Simulation summary

- amorphous ZrSiO4 network, one Kr atom, at the transition state in the bottleneck of one simulation cell, centered 1.65 Å from the nearest atom of the unperturbed glass, shortest contact Kr···O 2.58 Å: r2SCAN+rVV10 (remark: a learned potential made the glass; bonds of the glass change; what the saddle joins is unconfirmed) maximum guest harmonic frequency in the frozen-host approximation 200 cm-1, harmonic vibrational frequency of the guest's 2nd highest mode with the glass atoms frozen 130 cm-1